Computed values

GdNbO4 (I41/a), temperature: 300, grain: 20
functional: Boltzmann equation in PET-OMat, on a structure that the potential relaxed and DFT didn't
isotropic average of the lattice thermal conductivity κl at room temperature from MLP-based BTE calculations: 3.51 W/(m·K)
phonon thermal conductivity in the direction of highest conductivity at room temperature from Boltzmann transport calculations with an ML potential: 4.06 W/(m·K)
lowest directional lattice thermal conductivity at room temperature from the Boltzmann transport equation with a machine-learning interatomic potential: 2.40 W/(m·K)
highest-to-lowest directional ratio of lattice thermal conductivity κl at room temperature obtained by solving the BTE with a machine learning potential (MLP): 1.69
directionally averaged lattice thermal conductivity κL of the isotopically pure crystal at room temperature from the phonon BTE with an ML potential: 3.51 W/(m·K)
avg. phonon linewidth/frequency (300 K, BTE, ML potential): 3.60 %

Cu3V2O8 (P-1), temperature: 300
functional: Boltzmann equation in PET-OMat, on a structure that the potential relaxed and DFT didn't
isotropic average of the lattice thermal conductivity κl at room temperature from MLP-based BTE calculations: 4.94 W/(m·K)
directionally averaged lattice thermal conductivity κL of the isotopically pure crystal at room temperature from the phonon BTE with an ML potential: 4.96 W/(m·K)
avg. phonon linewidth/frequency (300 K, BTE, ML potential): 2.40 %
ratio of coherences' conductivity κC to total lattice thermal conductivity at room temperature (Boltzmann equation, machine-learned force field): 7.00 %
fractional four-phonon scattering rate Γ4/Γ_tot of heat-carrying phonons at room temperature from the Boltzmann transport equation (BTE) using an ML interatomic potential: 9.0 %
MFP below which phonons contribute 50% of κ_lat at room temperature (ML potential, BTE): 23.8 nm